Computed values

compound & symmetry & theory & result \\
\hline
monoclinic Ba3Ce2UP6 & C2/m & r²SCAN+rVV10 & bare plasma frequency ωpl 0.16 eV; rms electron group velocity at EF 0.14 ×10⁵ m/s; figure of merit ρ0λ 292 ×10⁻¹⁶ Ω m²; minimum unscreened plasma frequency 0.04 eV; largest intraband plasma frequency 0.19 eV; electrical resistivity times electron mean free path (ρ·λ) for transport along the best axis 196 ×10⁻¹⁶ Ω m² \\
monoclinic Ti2MoS4 & C2/m & r²SCAN & E_form -1.3 eV atom⁻¹ \\